DFT-LDA run on Ni3Pt4Ga (space group I4/mmm), (114) surface finished: E_vac − E_F = 5.60 eV
r2SCAN meta-GGA run on Ni5IrGa2 (space group Pbam, No. 55), (021) slab finished: E_vac − E_F = 4.64 eV
r2SCAN meta-GGA run on Sr2PdSn6 (space group P-3m1, No. 164), (11-20) slab finished: E_vac − E_F = 3.62 eV
r2SCAN meta-GGA run on Fe2CoAl8 (space group C2/m, No. 12), (11-1) slab finished: E_vac − E_F = 4.33 eV